At the PET-OMat-S (machine-learned potential) level, WPt2Ni in I-4m2 shows an elastic constant C44 of 124.5 GPa, a Poisson's ratio (Hill average) of 0.343, a longitudinal speed of sound in a polycrystal of 4.582 km/s, a transverse speed of sound in a polycrystal of 2.241 km/s and an elastic Debye temperature of 307.8 K.
At the PET-OMAD-S (machine-learned potential) level, TaPt in P4/mmm shows an elastic constant C44 of 146.9 GPa, a Poisson's ratio (Hill average) of 0.281, a longitudinal speed of sound in a polycrystal of 4.490 km/s, a transverse speed of sound in a polycrystal of 2.477 km/s and an elastic Debye temperature of 327.1 K.
At the PET-OMat-S (machine-learned potential) level, Mg4PdIn in I422 shows an elastic constant C44 of 19.80 GPa and a Poisson's ratio (Hill average) of 0.392.
At the Stillinger-Weber (force field) level, CdHgSSe in R3m shows an elastic constant C44 of 25.11 GPa, a Poisson's ratio (Hill average) of 0.295, a longitudinal speed of sound in a polycrystal of 3.797 km/s, a transverse speed of sound in a polycrystal of 2.046 km/s and an elastic Debye temperature of 228.4 K.
According to PET-OMat-S (machine-learned potential), Rb2AsBr5 in I4mm has an elastic constant C44 of 4.96 GPa, a highest zone-centre vibration of the computed cell of 265.1 cm⁻¹, a Poisson's ratio (Hill average) of 0.274, a longitudinal speed of sound in a polycrystal of 2.071 km/s, a transverse speed of sound in a polycrystal of 1.156 km/s and an elastic Debye temperature of 112.5 K.
At the PET-MAD-S 1.6 (machine-learned potential) level, CuGa2AsTe2 in I-4m2 shows an elastic constant C44 of 38.28 GPa, a Poisson's ratio (Hill average) of 0.277, a longitudinal speed of sound in a polycrystal of 4.029 km/s, a transverse speed of sound in a polycrystal of 2.239 km/s and an elastic Debye temperature of 251.0 K.
According to PET-OMat-S (machine-learned potential), LiNbSO6 in R3 has an elastic constant C44 of 138.7 GPa, a Poisson's ratio (Hill average) of 0.173, a longitudinal speed of sound in a polycrystal of 8.598 km/s, a transverse speed of sound in a polycrystal of 5.408 km/s and an elastic Debye temperature of 825.7 K.
According to EAM (force field), Pd2PtAu in P4/mmm has an elastic constant C44 of 60.45 GPa, a Poisson's ratio (Hill average) of 0.392, a longitudinal speed of sound in a polycrystal of 4.050 km/s, a transverse speed of sound in a polycrystal of 1.709 km/s and an elastic Debye temperature of 231.8 K.
According to GGA-PBEsol, In8PAs6Sb in R3m has an elastic constant C44 of 22.67 GPa, a Poisson's ratio (Hill average) of 0.298, a Vickers hardness (empirical estimate) of 3.850 GPa, a longitudinal speed of sound in a polycrystal of 4.006 km/s, a transverse speed of sound in a polycrystal of 2.149 km/s and an elastic Debye temperature of 233.7 K.
According to MACE-MPA-0 (machine-learned potential), TaW7 in P4/mmm has an elastic constant C44 of 127.2 GPa, a Poisson's ratio (Hill average) of 0.325, a longitudinal speed of sound in a polycrystal of 5.406 km/s, a transverse speed of sound in a polycrystal of 2.752 km/s and an elastic Debye temperature of 362.4 K.
At the PET-OMat-S (machine-learned potential) level, YCu4Ga2 in I4/mmm shows an elastic constant C44 of 34.56 GPa, a Poisson's ratio (Hill average) of 0.318, a longitudinal speed of sound in a polycrystal of 4.547 km/s, a transverse speed of sound in a polycrystal of 2.351 km/s and an elastic Debye temperature of 317.5 K.
At the PET-OMAD-S (machine-learned potential) level, MgCu2GeTe4 in I-42m shows an elastic constant C44 of 23.03 GPa, a highest zone-centre vibration of the computed cell of 255.5 cm⁻¹, a Poisson's ratio (Hill average) of 0.339, a longitudinal speed of sound in a polycrystal of 3.644 km/s, a transverse speed of sound in a polycrystal of 1.797 km/s and an elastic Debye temperature of 197.8 K.
According to MACE-MPA-0 (machine-learned potential), Mn2CoNi9 in P-3m1 has an elastic constant C44 of 87.73 GPa, a Poisson's ratio (Hill average) of 0.285, a longitudinal speed of sound in a polycrystal of 6.213 km/s, a transverse speed of sound in a polycrystal of 3.409 km/s and an elastic Debye temperature of 504.6 K.
At the PET-OMat-S (machine-learned potential) level, Al5PAs3Sb in R3m shows an elastic constant C44 of 33.23 GPa, a Poisson's ratio (Hill average) of 0.258, a Vickers hardness (empirical estimate) of 5.616 GPa, a longitudinal speed of sound in a polycrystal of 5.695 km/s, a transverse speed of sound in a polycrystal of 3.253 km/s and an elastic Debye temperature of 372.0 K.
At the PET-MAD-S 1.6 (machine-learned potential) level, Ga4In2As5Sb in P3m1 shows an elastic constant C44 of 25.67 GPa, a Poisson's ratio (Hill average) of 0.269, a Vickers hardness (empirical estimate) of 4.710 GPa, a longitudinal speed of sound in a polycrystal of 4.267 km/s, a transverse speed of sound in a polycrystal of 2.399 km/s and an elastic Debye temperature of 269.4 K.
According to PET-MAD-S 1.6+D3(BJ) (machine-learned potential), HfTi3Sn2C6 in P3m1 has an elastic constant C44 of 53.46 GPa, a Poisson's ratio (Hill average) of 0.325, a longitudinal speed of sound in a polycrystal of 6.303 km/s, a transverse speed of sound in a polycrystal of 3.207 km/s and an elastic Debye temperature of 440.3 K.
At the PET-OMAD-S (machine-learned potential) level, Lu3SeS2 in P-3m1 shows an elastic constant C44 of 54.26 GPa, a Poisson's ratio (Hill average) of 0.348, a longitudinal speed of sound in a polycrystal of 3.619 km/s, a transverse speed of sound in a polycrystal of 1.746 km/s and an elastic Debye temperature of 215.4 K.
Measurements on TaB2 (P6/mmm) find a Debye temperature of 545 K. At the MACE-MPA-0 (machine-learned potential) level, TaB2 (tantalum diboride) in I41/amd shows an elastic constant C44 of 282.2 GPa, a Poisson's ratio (Hill average) of 0.192, a longitudinal speed of sound in a polycrystal of 7.363 km/s, a transverse speed of sound in a polycrystal of 4.548 km/s and an elastic Debye temperature of 715.2 K.
At the PET-MAD-S 1.6 (machine-learned potential) level, V2In in I4/mmm shows an elastic constant C44 of 95.54 GPa, a Poisson's ratio (Hill average) of 0.303, a longitudinal speed of sound in a polycrystal of 5.481 km/s, a transverse speed of sound in a polycrystal of 2.915 km/s and an elastic Debye temperature of 386.5 K.
At the PET-OMat-S (machine-learned potential) level, Ta2NbPd in P4/mmm shows an elastic constant C44 of 58.10 GPa, a Poisson's ratio (Hill average) of 0.357, a longitudinal speed of sound in a polycrystal of 4.491 km/s, a transverse speed of sound in a polycrystal of 2.118 km/s and an elastic Debye temperature of 273.9 K.
According to MACE-MPA-0 (machine-learned potential), MoPtO4 in I41md has an elastic constant C44 of 76.60 GPa, a Poisson's ratio (Hill average) of 0.347, a longitudinal speed of sound in a polycrystal of 5.960 km/s, a transverse speed of sound in a polycrystal of 2.886 km/s and an elastic Debye temperature of 425.6 K.
According to SevenNet-l3i5+D3(BJ) (machine-learned potential), BiAlSb2S6 in R3m has an elastic constant C44 of 20.25 GPa and a Poisson's ratio (Hill average) of 0.398.
At the SevenNet-0 (machine-learned potential) level, Mg2PtAl in P63/mmc shows an elastic constant C44 of 34.40 GPa, a Poisson's ratio (Hill average) of 0.342, a longitudinal speed of sound in a polycrystal of 4.754 km/s, a transverse speed of sound in a polycrystal of 2.332 km/s and an elastic Debye temperature of 298.1 K.
According to GGA-PBEsol, InAlPBi in P-4m2 has an elastic constant C44 of 28.05 GPa, a Poisson's ratio (Hill average) of 0.313, a longitudinal speed of sound in a polycrystal of 3.848 km/s, a transverse speed of sound in a polycrystal of 2.006 km/s and an elastic Debye temperature of 219.5 K.
At the EAM (force field) level, MoPt2Au in P4/mmm shows an elastic constant C44 of 58.48 GPa, a Poisson's ratio (Hill average) of 0.416, a longitudinal speed of sound in a polycrystal of 3.623 km/s, a transverse speed of sound in a polycrystal of 1.372 km/s and an elastic Debye temperature of 184.5 K.
According to PET-OMat-S (machine-learned potential), Hf4CN2 in I4/mmm has an elastic constant C44 of 115.0 GPa, a Poisson's ratio (Hill average) of 0.256, a longitudinal speed of sound in a polycrystal of 5.314 km/s, a transverse speed of sound in a polycrystal of 3.042 km/s and an elastic Debye temperature of 421.4 K.
At the r²SCAN level, PtS in P42/mmc shows an elastic constant C44 of 29.11 GPa, a Poisson's ratio (Hill average) of 0.386, a longitudinal speed of sound in a polycrystal of 4.363 km/s, a transverse speed of sound in a polycrystal of 1.878 km/s and an elastic Debye temperature of 238.1 K.
According to MACE-MPA-0 (machine-learned potential), ScTiAu4Al2 in P4/mmm has an elastic constant C44 of 44.18 GPa, a Poisson's ratio (Hill average) of 0.394, a longitudinal speed of sound in a polycrystal of 3.790 km/s, a transverse speed of sound in a polycrystal of 1.587 km/s and an elastic Debye temperature of 206.8 K.
At the Stillinger-Weber (force field) level, Hg3ZnS3Te in R3m shows an elastic constant C44 of 21.88 GPa, a Poisson's ratio (Hill average) of 0.342, a longitudinal speed of sound in a polycrystal of 3.666 km/s, a transverse speed of sound in a polycrystal of 1.799 km/s and an elastic Debye temperature of 203.7 K.
At the SevenNet-0 (machine-learned potential) level, Fe3Cu4Ga in P4/mmm shows an elastic constant C44 of 73.27 GPa, a Poisson's ratio (Hill average) of 0.343, a longitudinal speed of sound in a polycrystal of 5.139 km/s, a transverse speed of sound in a polycrystal of 2.514 km/s and an elastic Debye temperature of 367.6 K.
At the PET-MAD-S 1.6 (machine-learned potential) level, In4Al2As3Sb3 in P3m1 shows an elastic constant C44 of 23.03 GPa, a Poisson's ratio (Hill average) of 0.292, a Vickers hardness (empirical estimate) of 3.791 GPa, a longitudinal speed of sound in a polycrystal of 4.068 km/s, a transverse speed of sound in a polycrystal of 2.205 km/s and an elastic Debye temperature of 236.9 K.
At the SevenNet-l3i5 (machine-learned potential) level, Sr2IrGa in R3m shows an elastic constant C44 of 0.39 GPa, a Poisson's ratio (Hill average) of 0.367, a longitudinal speed of sound in a polycrystal of 1.921 km/s, a transverse speed of sound in a polycrystal of 0.881 km/s and an elastic Debye temperature of 90.70 K.